Calculated properties

CrIr₃ (R-3m) by vdW-DF-cx -> density of states N(E) averaged over approximately EF ± 0.4 eV 0.767 states/eV per atom, spin polarization near EF 37.53 %, highest spin moment of any atom 1.723 Bohr magnetons
SrNiO₃ (Pm-3m) by PBEsol -> density of states N(E) averaged over approximately EF ± 0.4 eV 1.027 states/eV per atom, highest spin moment of any atom 0.499 Bohr magnetons
ordered Sr₀.₂₅Ca₀.₇₅Ag₂ (Cm) by r2SCAN -> density of states N(E) averaged over approximately EF ± 0.4 eV 0.368 states/eV per atom, highest Gamma-point phonon wavenumber of the calculated cell 180.2 cm⁻¹, mixing enthalpy with respect to Imma CaAg₂ and Imma SrAg₂ 5.285 meV atom⁻¹
WTaNbAl₉ (Fmm2) by r2SCAN -> density of states N(E) averaged over approximately EF ± 0.4 eV 0.303 states/eV per atom